Simulation summary

Q: What does r2SCAN meta-GGA give for tetragonal Cu2 La1 O7 Sr2 (space group I4/mmm)?
A: The magnetic moment is 0.00 μB per atom.

Task: estimate the DFT (PBEsol) result for Ti21N23 (space group P4/mmm).
Answer: magnetic moment 0.00 μB per atom

Q: What does HSE06+D3 give for orthorhombic Ba3 F48 P8 Sn1 (space group Amm2)?
A: The magnetic moment is 0.00 μB per atom.

Q: What does r2SCAN+rVV10 give for orthorhombic Bi1 Fe1 S3 (space group Pcca)?
A: The magnetic moment is 0.00 μB per atom.

Q: What does r2SCAN+rVV10 give for orthorhombic Hg1 Te1 (space group Pmmn)?
A: The magnetic moment is 0.00 μB per atom.

Task: estimate the r2SCAN meta-GGA result for hexagonal In1 N3 Zr4 (space group P6_3/mmc).
Answer: magnetic moment 0.00 μB per atom

Task: estimate the r2SCAN+rVV10 result for CdZnSn2N4 (space group I-4).
Answer: magnetic moment 0.00 μB per atom

Q: What does r2SCAN+rVV10 give for hexagonal Nb6 O25 Sr10 (space group P-6)?
A: The magnetic moment is 0.00 μB per atom.